Simulation summary

Mo(110) (clean surface), Mo atom (in Cl4Mo; bonded to 4 Cl, and to 3 Mo of the surface) of the adsorbed product of the step MoCl5 → MoCl4* + Cl*, coverage 0.89 per nm² by r²SCAN+rVV10 (remark: the product may have lower forms) => minimum Mo–Cl bond length 2.43 Å, longest Mo-Cl bond distance 2.61 Å, shortest bond length Mo-Mo (to the surface) 2.45 Å, longest bond length Mo-Mo (to the surface) 3.21 Å, height relative to the topmost heavy atom of the surface before adsorption 2.0 Å